Q: What does GGA-PBEsol give for SrAg2S2 (I4/mmm)?
A: The Hill shear modulus is 18.60 GPa, the Young's modulus (Voigt–Reuss–Hill average) is 51.21 GPa, the stiffness matrix element C11 is 115.7 GPa, the stiffness matrix element C12 is 50.11 GPa and the stiffness matrix element C13 is 44.15 GPa.

Task: estimate the PET-OMat-S (machine-learned potential) result for Ca2FeO3 (Immm).
Answer: Hill shear modulus 55.03 GPa, Young's modulus (Voigt–Reuss–Hill average) 136.4 GPa, Poisson's ratio (Voigt–Reuss–Hill average) 0.240, longitudinal sound velocity v_l (polycrystalline) 6.474 km s⁻¹, transverse acoustic velocity v_T in polycrystalline form 3.788 km s⁻¹ and Θ_D (elastic) 528.1 K

Q: What does SevenNet-0 (machine-learned potential) give for monoclinic KAgZn3S3O (Cm, No. 8) (remark: doubtful: the cell is unstable against strain in DFT)?
A: The Hill shear modulus is 15.33 GPa, the Young's modulus (Voigt–Reuss–Hill average) is 40.80 GPa, the Poisson's ratio (Voigt–Reuss–Hill average) is 0.331, the longitudinal sound velocity v_l (polycrystalline) is 3.807 km s⁻¹, the transverse acoustic velocity v_T in polycrystalline form is 1.915 km s⁻¹ and the Θ_D (elastic) is 235.2 K.

Task: estimate the MACE-MPA-0 (machine-learned potential) result for hexagonal Y3PdAl3Ge2 (yttrium palladium aluminum germanide) (P-62m, No. 189).
Answer: Hill shear modulus 45.01 GPa, Young's modulus (Voigt–Reuss–Hill average) 114.0 GPa, stiffness matrix element C11 115.4 GPa, stiffness matrix element C12 54.91 GPa, stiffness matrix element C13 57.78 GPa and stiffness matrix element C33 170.9 GPa

Q: What does GGA-PBEsol give for MgPb2HgTe4 (P2/m)?
A: The Hill shear modulus is 17.68 GPa, the Young's modulus (Voigt–Reuss–Hill average) is 47.27 GPa, the Poisson's ratio (Voigt–Reuss–Hill average) is 0.337, the longitudinal sound velocity v_l (polycrystalline) is 3.000 km s⁻¹, the transverse acoustic velocity v_T in polycrystalline form is 1.488 km s⁻¹ and the Θ_D (elastic) is 160.2 K.

Task: estimate the GGA-PBEsol result for tetragonal LiAg3Sr4As4 (lithium silver strontium arsenide) (I-42m, No. 121).
Answer: Hill shear modulus 31.04 GPa, Young's modulus (Voigt–Reuss–Hill average) 77.77 GPa, max. Γ phonon freq. (computed cell) 339.1 cm⁻¹, energy of mixing ΔE_mix (reference states: LiSrAs and AgSrAs, both in space group P4/nmm) -8.495 meV per atom, Poisson's ratio (Voigt–Reuss–Hill average) 0.253 and longitudinal sound velocity v_l (polycrystalline) 4.027 km s⁻¹

Q: What does MACE-MPA-0 (machine-learned potential) give for tetragonal Ni2CuZn5 intermetallic (I4/mmm, No. 139)?
A: The Hill shear modulus is 44.91 GPa, the Young's modulus (Voigt–Reuss–Hill average) is 119.5 GPa, the stiffness matrix element C11 is 185.6 GPa, the stiffness matrix element C12 is 55.56 GPa, the stiffness matrix element C13 is 108.7 GPa and the stiffness matrix element C33 is 137.2 GPa.

Q: What does GGA-PBEsol give for cubic GaTaO4 (gallium tantalum oxide) (F-43m, No. 216)?
A: The Hill shear modulus is 17.97 GPa, the Young's modulus (Voigt–Reuss–Hill average) is 50.70 GPa, the Poisson's ratio (Voigt–Reuss–Hill average) is 0.410, the longitudinal sound velocity v_l (polycrystalline) is 5.834 km s⁻¹ and the transverse acoustic velocity v_T in polycrystalline form is 2.273 km s⁻¹.

Q: What does PET-OMat-S (machine-learned potential) give for trigonal MgCdSnS3 (magnesium cadmium tin sulfide) (P3m1, No. 156)?
A: The Hill shear modulus is 29.38 GPa, the Young's modulus (Voigt–Reuss–Hill average) is 76.42 GPa, the stiffness matrix element C11 is 101.0 GPa, the stiffness matrix element C12 is 42.67 GPa, the stiffness matrix element C13 is 45.35 GPa and the stiffness matrix element C33 is 107.2 GPa.

Q: What does GGA-PBEsol give for orthorhombic Pb3HgSeTe3 (Amm2, No. 38)?
A: The Hill shear modulus is 17.27 GPa, the Young's modulus (Voigt–Reuss–Hill average) is 43.76 GPa, the Poisson's ratio (Voigt–Reuss–Hill average) is 0.267, the longitudinal sound velocity v_l (polycrystalline) is 2.546 km s⁻¹, the transverse acoustic velocity v_T in polycrystalline form is 1.435 km s⁻¹ and the Θ_D (elastic) is 150.1 K.

Task: estimate the LDA result for CuCdInS3 (Cm).
Answer: Hill shear modulus 23.43 GPa, Young's modulus (Voigt–Reuss–Hill average) 64.08 GPa, Poisson's ratio (Voigt–Reuss–Hill average) 0.367, longitudinal sound velocity v_l (polycrystalline) 4.733 km s⁻¹ and transverse acoustic velocity v_T in polycrystalline form 2.167 km s⁻¹

Q: What does MACE-MPA-0+D3(BJ) (machine-learned potential) give for trigonal Hf2TiSnC4 (hafnium titanium tin carbide) (P3m1, No. 156)?
A: The Hill shear modulus is 37.07 GPa, the Young's modulus (Voigt–Reuss–Hill average) is 101.8 GPa, the stiffness matrix element C11 is 236.2 GPa, the stiffness matrix element C12 is 161.1 GPa, the stiffness matrix element C13 is 112.1 GPa and the stiffness matrix element C33 is 116.8 GPa.

Q: What does MACE-MPA-0 (machine-learned potential) give for monoclinic Y3Sc2InN6 (yttrium scandium indium nitride) (C2/m, No. 12)?
A: The Hill shear modulus is 116.2 GPa, the Young's modulus (Voigt–Reuss–Hill average) is 283.5 GPa, the Poisson's ratio (Voigt–Reuss–Hill average) is 0.220, the longitudinal sound velocity v_l (polycrystalline) is 7.515 km s⁻¹, the transverse acoustic velocity v_T in polycrystalline form is 4.503 km s⁻¹ and the Θ_D (elastic) is 624.2 K.

Task: estimate the PET-OMat-S (machine-learned potential) result for trigonal Ta3Cu2Al3 intermetallic (P3m1, No. 156).
Answer: Hill shear modulus 47.26 GPa, Young's modulus (Voigt–Reuss–Hill average) 125.3 GPa, stiffness matrix element C11 193.7 GPa, stiffness matrix element C12 119.4 GPa, stiffness matrix element C13 49.25 GPa and stiffness matrix element C33 255.0 GPa

Q: What does SevenNet-0+D3(BJ) (machine-learned potential) give for orthorhombic Ga4CO4 (Cmc2_1, No. 36)?
A: The Hill shear modulus is 40.92 GPa, the Young's modulus (Voigt–Reuss–Hill average) is 109.2 GPa, the max. Γ phonon freq. (computed cell) is 740.8 cm⁻¹, the Poisson's ratio (Voigt–Reuss–Hill average) is 0.335, the longitudinal sound velocity v_l (polycrystalline) is 5.902 km s⁻¹ and the transverse acoustic velocity v_T in polycrystalline form is 2.943 km s⁻¹.

Task: estimate the PET-MAD-S 1.6 (machine-learned potential) result for monoclinic Sc6As2PS3 (C2/m, No. 12).
Answer: Hill shear modulus 58.41 GPa, Young's modulus (Voigt–Reuss–Hill average) 143.0 GPa, max. Γ phonon freq. (computed cell) 328.5 cm⁻¹, energy of mixing ΔE_mix (reference states: Sc2AsS and Sc2PS, both in space group R-3m) 0.824 meV per atom, Poisson's ratio (Voigt–Reuss–Hill average) 0.224 and longitudinal sound velocity v_l (polycrystalline) 6.396 km s⁻¹